Formula, Space group, System, Method, Result
I6 In1 Rb5, C2/m, -, r2SCAN+rVV10, atomic volume 47.4 Å3/atom
Al1 Rh5 Sc4, P4/mmm, -, r²SCAN, density of states at the Fermi energy 0.23 per eV per atom
Cr1 O24 Sb3 V6, R3, -, r2SCAN+U, electron effective mass 2.20 m0
Cu1 Gd1 Ru1, Imma, -, r²SCAN, distance between nearest copper atoms 2.54 Å; distance between nearest ruthenium atoms 2.59 Å; nearest-neighbour bond length d(Gd–Ru) 3.02 Å
Ag1 Al1 Pd1 Pt1, P4mm, -, r²SCAN, Im ε_inter at ħω = 0.5 eV 23; Im ε_inter at ħω = 0.75 eV 27; Im ε_inter at ħω = 1 eV 21; Im ε_inter at ħω = 1.25 eV 20; Im ε_inter at ħω = 1.5 eV 17; Im ε_inter at ħω = 2 eV 12
Y2MgPt4Zn3, P-4m2, -, r²SCAN, Y 4d partial density of states at the Fermi level per eV per Y atom 0.71; Pt 5d partial density of states at the Fermi level per eV per Pt atom 0.20; Zn 3d partial density of states at the Fermi level per eV per Zn atom 0.012
Bi1 Li3 Mg2 O6, C2/m, -, r2SCAN shifted to the HSE06 gap, refractive index n for 589 nm light polarised almost normal to the a–b plane 1.89; RI at 589 nm (along b) 1.96; n(589 nm) at 5° from the a axis 1.96
Ir1 La2 Ni2, Immm, -, r²SCAN, elastic stiffness C11 162 GPa; elastic stiffness C12 86.1 GPa; elastic stiffness C13 79.4 GPa; elastic stiffness C22 155 GPa; elastic stiffness C23 74.7 GPa; elastic stiffness C33 119 GPa
Ti3Ni12Sb, P4/mmm, -, r²SCAN, worst-axis ρ0λ 104 ×10⁻¹⁶ Ω m²
Ga3 Rh4 Sc2, C2/m, -, r²SCAN, electric field gradient Vzz at Sc 2.37 ×10²¹ V/m²; asymmetry parameter η of the Sc EFG tensor 0.48; Sc quadrupolar coupling constant CQ (absolute value) 12.6 MHz; highest pure quadrupole resonance frequency of scandium 2.64 MHz
Ru4ZnP2, Pnma, 99Ru Mössbauer spectrum, r²SCAN, site-averaged isomer shift δIS (rel. to Ru metal) -0.49 mm/s
zinc-blende HgSe, F-43m, -, r2SCAN+rVV10, Hg 5d partial density of states at the Fermi level per eV per Hg atom 0.002; Se 4p partial density of states at the Fermi level per eV per Se atom 0.013